First-principles data

Pd(100)|MgO|NiO|MgO at −1.2% strain / PBE+U / WF 3.51 eV / ordering energy E$_{ord}$ 111 meV / stress in the film -29.5 N/m / ideal work of adhesion 0.678 J/m²